transition-state theory on rev-vdW-DF2//r2SCAN+rVV10 run on amorphous SiO2 with 4.1 OH per nm², reaction [C4H10O2Si]H* + Ru(EtCp)2 → [C4H10O2Si]Ru(EtCp)* + EtCpH (Ru(EtCp)2 = bis(ethylcyclopentadienyl)ruthenium) at a full inhibitor layer of butyltrihydroxysilane (bound by Si(nBu)(OH)3 + H* → SiC4H11O2* + H2O; 2.8 per nm²), 1.45 nm² cell, gas at 10 Pa (remark: not checked against measurements; one patch of a glass that a learned potential made; the slab has a lower form; with estimated vibrations) finished: log10 of the net turnover frequency in s⁻¹ at 150 °C, neglecting competing reactions = -18.0, log10 of the net turnover frequency in s⁻¹ at 250 °C, neglecting competing reactions = -15.1, log10 of the net turnover frequency in s⁻¹ at 350 °C, neglecting competing reactions = -13.1
r2SCAN+rVV10 run on GaN(0001) fully covered by OH and H2O in a 3:1 ratio, one per top Ga site, MoCl5 adsorbed, lateral cell area: 1.05 nm² (remark: a lower, reacted state exists; includes a surface proton's move; the polar slab has an unscreened field; the slab has a lower form) finished: Δμ per cell on adsorption (positive for positive end outward) = -1.02 e Å, zero-point energy (ZPE) contribution to the adsorption energy = 0.02 eV, molar entropy of adsorption (harmonic) at 250 °C and 1 bar = -227 J/(mol K)